| formula | symmetry | system | method | remark | highest Γ-point phonon frequency [1/cm] |
|---|---|---|---|---|---|
| tetragonal ordered Ta0.5Nb0.5Ru | P4/mmm | -3.6% biaxial strain in the (001) plane | AM05 | without LO-TO splitting | 203 |
| TiAl | P-6m2 | -0.8% biaxial strain in the (11-20) plane | EAM (force field) | without LO-TO splitting | 287 |
| tetragonal ordered Hf0.8Zr0.2N | I4/m | - | PET-OMAD-S (machine-learned potential) | without LO-TO splitting | 554 |
| tetragonal GeGa2Te4 | I-4m2 | - | PET-MAD-S 1.6 (machine-learned potential) | without LO-TO splitting | 203 |
| orthorhombic Al3Co2NbTi2 | Pmm2 | - | PET-OMat-S (machine-learned potential) | without LO-TO splitting | 345 |
| trigonal PbSi3C2Ge2 | P3m1 | - | PET-MAD-S 1.6 (machine-learned potential) | without LO-TO splitting | 829 |
| rhombohedral Ag4AsBr | R-3m | - | PET-MAD-S 1.6 (machine-learned potential) | without LO-TO splitting | 209 |
| trigonal TiCdNSb | P3m1 | - | PET-OMat-S (machine-learned potential) | without LO-TO splitting | 766 |
| Na4BN2Cl | P4/mmm | on the lattice of Cu4BN2Cl | PET-MAD-S 1.6 (machine-learned potential) | without LO-TO splitting | 1728 |
| AgHgIn6 | P-6m2 | - | PET-MAD-S 1.6 (machine-learned potential) | doubtful: it relaxed to a cell whose proportions differ from the given one's by over 8%; without LO-TO splitting | 135 |
| tetragonal WSiAs | P4/nmm | - | PET-OMAD-S (machine-learned potential) | without LO-TO splitting | 459 |
| trigonal TiS2 | P-3m1 | - | r²SCAN+rVV10 | without LO-TO splitting | 377 |